DFT results

one W atom adsorbed on Si(111) with each topmost Si atom capped by a single Cl by r2SCAN+rVV10 (remark: may depend on the cell and k-mesh) => distance to the closest Si atom at the transition state for the easiest surface hop 2.30 angstrom, saddle-point height over the outermost atom of the clean surface, lowest-energy hopping path -1.12 angstrom, abs(m_s) of the adatom from Hirshfeld partitioning, saddle point of the lowest-barrier hop 1.81 μ_B